Simulation summary

DFT-PBEsol predicts that InCu4Mg3 (I4/mmm, #139) has a compression modulus of 85 GPa.
PET-MAD-S 1.6 (machine-learned potential) gives Hf4N3 (R-3m, #166) a compression modulus of 198 GPa.
MEAM (force field) gives Ni6CoMn (Pmm2, #25) a compression modulus of 187 GPa.
SevenNet-0 (machine-learned potential) predicts that CuGeF6 (P3) has a compression modulus of 28 GPa.
MACE-MPA-0 (machine-learned potential) predicts that In2CoS4 (I-4, #82) has a compression modulus of 27 GPa.
MACE-MPA-0 (machine-learned potential) predicts that HfScMg (I4mm, #107) has a compression modulus of 64 GPa.
DFT-PBEsol gives GaLiK2F6 (Fm-3m, #225) a compression modulus of 51 GPa.
DFT-HSE06 gives AlCr (P4/nmm, #129) a compression modulus of 172 GPa.
DFT-r2SCAN predicts that AuRhS2 (P2/c) has a compression modulus of 115 GPa.
DFT-PBEsol gives EuAgTeF (P4/nmm) a compression modulus of 58 GPa.
MACE-MPA-0 (machine-learned potential) predicts that K2TaBr6 (Fm-3m) has a compression modulus of 9 GPa.
DFT-PBEsol predicts that V5Nb (Cmmm, #65) has a compression modulus of 190 GPa.